{"compound": "c-In2O3", "system": "substitutional P on the O site, defect charge +1, P relaxes away from the ideal site", "method": "HSE06 (partly with r2SCAN force constants) + T-matrix", "remark": "not checked against measurements; the defect's scattering is probably a little low; a charged defect's resonance can depend on the cell's size", "lowest resonant phonon-scattering frequency (sharp or broad, from the scattering phase shifts) [THz]": 4.0}
{"compound": "C-type Y2O3", "system": "substitutional Al on the Y site paired with substitutional Hf on the Y site, charge state +1, C1 symmetry", "method": "r²SCAN", "remark": "the structure may be metastable in r2SCAN", "mean distance from Al to 3 O neighbours (for the defect's Al) [Å]": 1.830, "net spin moment [μB]": 0}
{"compound": "SiF3I* on Si-terminated HfSi(210) (cell axes b < c < a)", "method": "RPBE//rev-vdW-DF2", "remark": "the same calculation in rev-vdW-DF2 missed its lab check", "adsorption energy (negative if bound) [eV]": -0.07, "formation energy (against HF(g), SiH4(g), HI(g) and H2(g)) [eV]": -4.05}
{"compound": "AlTa2C", "space_group": "P6_3/mmc", "system": "vacancy-mediated Ti diffusion, starting from Ti_Al + V_Al, lowest-energy pair with Ti moved to the Ta site", "method": "RPBE on r2SCAN geometries", "remark": "not checked against measurements; the host rearranges differently round the pair and the lone vacancy", "solute-vacancy binding energy (positive if they attract) [eV]": 0.14}